DFT results

RuNbO4 (P-421m); DFT-LDA; density of states N(E) averaged over approximately EF ± 0.4 eV 0.361 states/eV per atom
O3-sodium titanium disulfide, neutral missing Ti atom, 28-atom supercell; PBEsol+DMFT; maximum dynamically screened moment of a d shell in the paramagnetic state 0.291 μ_B; largest instantaneous d-electron local moment 1.487 μ_B
orthorhombic Ge2 Ni4 Si1 Sn1 Ti3 (Imm2, #44); SevenNet-l3i5 (machine-learned potential); formation enthalpy -0.57 eV/atom
cubic double perovskite BYNO(110) surface, t_film = 8.9 Å; r2SCAN meta-GGA; conduction band minimum below the vacuum level 2.78 eV
Fe2PVO7, (010) film, about 8 Å thick ({11-20} on the underlying hexagonal axes), with S for the outermost O; HISS; largest local magnetic moment (spin contribution) 3.505 μ_B
monoclinic Cu1 Li2 O4 Rh1 (P2/m, #10), neutral Li on the Rh site, 32-atom supercell; r2SCAN+D3(BJ) (remark: doubtful: the cells may be in different spin or electronic states, so their differences needn't come from the stated change); density of states N(E) averaged over approximately EF ± 0.4 eV 0.276 states/eV per atom; spin polarisation in the vicinity of the Fermi level -64.10 %
tetragonal Co1 Ni1 Si2 V2 (P-4m2, #115), neutral missing Co atom, 24-atom supercell; optPBE-vdW (remark: doubtful); net spin magnetic moment per cell 0.002 μ_B
SnBi4S7 (P-3m1), As substituting for S (site 2 of 4), 1 in 21; TASK; theoretical width of the largest electronic gap close to EF 0.526 eV; theoretical E_LUMO − E_HOMO 0.170 eV